First-principles data

LDA predicts that orthorhombic Ge3C (Imm2) (remark: doubtful: it includes the strain energy of another functional's geometry) has an alloy formation energy referenced to the P63/mmc phases of germanium and carbon of 413.2 meV atom⁻¹.